{"formula": "Co3Ga(001) surface", "sg": "Pmmn", "case": "outermost layer CoGa, subsurface 2 Co", "xc": "r2SCAN", "local magnetic moment of the topmost Co atoms [μ_B]": 2.06}
{"formula": "Sc2FeRh5B2(110) surface", "sg": "P4/mbm", "case": "outermost layer half a plane of Fe, subsurface ScRh2", "xc": "r2SCAN", "local magnetic moment of the topmost Fe atoms [μ_B]": 3.43, "local magnetic moment of the topmost Rh atoms [μ_B]": 0.18}
{"formula": "RhH", "sg": "Fm-3m", "case": "(110) surface, ending in half a plane of RhH over RhH", "xc": "r2SCAN", "local magnetic moment of the topmost Rh atoms [μ_B]": 0.52}
{"formula": "BaFe2Al9(10-10) surface", "sg": "P6/mmm", "case": "outermost layer half a plane of BaAl, subsurface 2 Al", "xc": "r2SCAN", "local magnetic moment of the topmost Fe atoms [μ_B]": 1.66}
{"formula": "AgMnInTe3(010) surface", "sg": "Cm", "case": "outermost layer AgMnInTe3, subsurface AgMnInTe3", "xc": "r²SCAN+rVV10", "local magnetic moment of the topmost Mn atoms [μ_B]": 4.37}
{"formula": "Ca2MnTa2O8(110) surface", "sg": "C2/c", "case": "outermost layer CaO, subsurface O", "xc": "r²SCAN+U", "local magnetic moment of the topmost Mn atoms [μ_B]": 3.96}
{"formula": "Ba4Ru3O10(010) surface", "sg": "Cmce", "case": "outermost layer O, subsurface Ba and RuO", "xc": "r2SCAN", "local magnetic moment of the topmost Ru atoms [μ_B]": 1.06}
{"formula": "GdNiAl2(100) surface", "sg": "Cmcm", "case": "outermost layer GdNiAl2, subsurface GdNiAl2", "xc": "r2SCAN", "local magnetic moment of the topmost Gd atoms [μ_B]": 7.18}
{"formula": "CeAu4Si2(010) surface", "sg": "Cmmm", "case": "outermost layer 2 Au, subsurface Si", "xc": "r2SCAN", "local magnetic moment of the topmost Ce atoms [μ_B]": 1.00}
{"formula": "Fe6GaGe(112) surface", "sg": "P4/mmm", "case": "outermost layer Fe6GaGe, subsurface Fe6GaGe", "xc": "r2SCAN", "local magnetic moment of the topmost Fe atoms [μ_B]": 2.82}
{"formula": "BaV3O8(001) surface", "sg": "P2_1/m", "case": "outermost layer O, subsurface O and V", "xc": "r²SCAN+U", "local magnetic moment of the topmost V atoms [μ_B]": 0.04}
{"formula": "AuCrTe4", "sg": "P2/m", "case": "(100) surface, ending in Te over Te and AuCr", "xc": "r²SCAN+rVV10", "local magnetic moment of the topmost Cr atoms [μ_B]": 3.05}
{"formula": "CuSnF6(010) surface", "sg": "P-1", "case": "outermost layer F, subsurface 2 F", "xc": "r2SCAN", "local magnetic moment of the topmost Cu atoms [μ_B]": 0.79}
{"formula": "plutonium oxyfluoride (PuOF)", "sg": "P4/nmm", "case": "(101) surface plane, outermost layer OF, subsurface Pu", "xc": "r2SCAN", "local magnetic moment of the topmost Pu atoms [μ_B]": 4.36}
{"formula": "Ca2ScMoO6(010) surface", "sg": "P2_1/c", "case": "outermost layer O, subsurface O and Ca", "xc": "r²SCAN+U", "local magnetic moment of the topmost Mo atoms [μ_B]": 0.44}
{"formula": "VWO4(100) surface", "sg": "I4_1md", "case": "outermost layer O, subsurface VWO2", "xc": "r²SCAN+U", "local magnetic moment of the topmost V atoms [μ_B]": 1.52}
{"formula": "CeAg2Ge2(001) surface", "sg": "I4/mmm", "case": "outermost layer half a plane of Ag, subsurface Ge", "xc": "r2SCAN", "local magnetic moment of the topmost Ce atoms [μ_B]": 0.99}
{"formula": "KNaCuSi4O10(01-1) surface", "sg": "P-1", "case": "outermost layer half a plane of O, subsurface Si, O, half a plane of O and O", "xc": "r2SCAN", "local magnetic moment of the topmost Cu atoms [μ_B]": 0.67}
{"formula": "Ag2CrO2(01-11) surface", "sg": "P-3m1", "case": "outermost layer O, subsurface Ag", "xc": "r2SCAN", "local magnetic moment of the topmost Cr atoms [μ_B]": 2.15}
{"formula": "CaMnSb2(101) surface", "sg": "P4/nmm", "case": "outermost layer Sb, subsurface MnSb", "xc": "r²SCAN+rVV10", "local magnetic moment of the topmost Mn atoms [μ_B]": 4.13}
{"formula": "MgFeF4(010) surface", "sg": "Cmmm", "case": "outermost layer F, subsurface MgFeF2", "xc": "r²SCAN+U", "local magnetic moment of the topmost Fe atoms [μ_B]": 3.38}
{"formula": "Gd3Ir", "sg": "Pnma", "case": "(001) surface, ending in 2 Gd over Gd", "xc": "r2SCAN", "local magnetic moment of the topmost Gd atoms [μ_B]": 7.22}
{"formula": "nickel (Ni)", "case": "(110) surface plane, outermost layer half a plane of Ni, subsurface Ni", "xc": "r2SCAN", "local magnetic moment of the topmost Ni atoms [μ_B]": 0.84}
{"formula": "KEuPdO3(100) surface", "sg": "C2/m", "case": "outermost layer O, subsurface EuO", "xc": "r2SCAN", "local magnetic moment of the topmost Eu atoms [μ_B]": 6.14}
{"formula": "manganese gallium selenide (MnGa2Se4)", "sg": "P-42m", "case": "(101) surface plane, outermost layer half a plane of GaSe2, subsurface Se", "xc": "r²SCAN+rVV10", "local magnetic moment of the topmost Mn atoms [μ_B]": 4.24}
{"formula": "Ba2SrRuO6(101) surface", "sg": "I4/m", "case": "outermost layer half a plane of Sr, subsurface O", "xc": "r2SCAN", "local magnetic moment of the topmost Ru atoms [μ_B]": 1.00}